Calculated properties

formula	case	method	remark	common logarithm of the net per-site reaction rate in s⁻¹ at 150 °C, competition from other reactions ignored	common logarithm of the net per-site reaction rate in s⁻¹ at 250 °C, competition from other reactions ignored	common logarithm of the net per-site reaction rate in s⁻¹ at 350 °C, competition from other reactions ignored	common logarithm of the net per-site reaction rate in s⁻¹ at 450 °C, competition from other reactions ignored
(001)-oriented monoclinic HfO2 with an aminated surface of 3.8 NH2 bridges and 3.8 OH bridges per nm²	reaction Ru(tmm)(CO)3 → Ru(tmm)(CO)2* + CO (Ru(tmm)(CO)3 = tricarbonyl(trimethylenemethane)ruthenium), 1.06 nm² cell, gas at 10 Pa	transition-state theory on optB88-vdW//r²SCAN+rVV10	r2SCAN+rVV10 missed its lab check on sticking probabilities; a lower path may exist; a lower, reacted state exists; the slab has a lower form	-11.0	-8.9	-7.4	-6.3